Computed values

At the HSE06 ΔSCF on r2SCAN+rVV10 geometries level, a surface O atom (bonded to H and Si, and to Hf of the adsorbate; donating an H bond to O; 0.1 Å above the adsorbate-free surface's top heavy atom) beside the adsorbed product of the step O-H* + HfCl4 → O-HfCl3* + HCl on alpha-quartz SiO$_2$(0001) bearing 9.7 geminal silanol groups per square nanometer (adsorbed at an areal density of 0.70/nm²) (remark: its lab check passed, but had no case like this; the product may have lower forms) shows a binding energy E$_b$ of the oxygen 1s level with respect to the vacuum level of the surface without adsorbates (calibrated to one measured line) of 539.09 eV and an O 1s CLS relative to the substrate component of 1.11 eV.
According to PBEsol ΔSCF on r2SCAN+rVV10 geometries, an O atom (bonded to N) of intact adsorbed N2O on amorphous HfO$_2$ bearing 6.7 OH groups per square nanometer (adsorbed at an areal density of 0.84/nm²) (remark: its lab check passed, but had no case like this; one small patch, and a learned potential made the glass; less sure, as electrons probably drifted into a level that the hole pulls down) has a binding energy E$_b$ of the oxygen 1s level with respect to the vacuum level of the surface without adsorbates (calibrated to one measured line) of 540.02 eV and an O 1s CLS relative to the substrate component of 5.50 eV.
According to PBEsol ΔSCF on r2SCAN+rVV10 geometries, a surface O atom (bonded to 3 Al; accepting an H bond from O; 2.9 Å below the adsorbate-free surface's top heavy atom) beside intact adsorbed Si2Cl6 on amorphous Al2O3 with 7.2 OH per nm² (coverage 0.90 per nm²) (remark: its lab check passed, but had no case like this; one small patch, and a learned potential made the glass; the surface is metastable, as it has a lower form; a bond of the surface opens) has a binding energy E$_b$ of the oxygen 1s level with respect to the vacuum level of the surface without adsorbates (calibrated to one measured line) of 536.04 eV and an O 1s CLS relative to the substrate component of 0.00 eV.